Computed values

1. the gas-phase reaction TaCl4(dmae) → TaCl4 + dmae, dmae: 2-dimethylaminoethoxo: CCSD(T)//PBE0-D3(BJ) (remark: not checked against measurements) bond dissociation enthalpy at 298 K 496.5 kJ/mol
2. *MoOCl → *MoCl + *O over Mo(111): optB88-vdW//rev-vdW-DF2 (remark: this method puts whole depositions too far uphill) Δ<sub>r</sub>E for separately adsorbed species 0.14 eV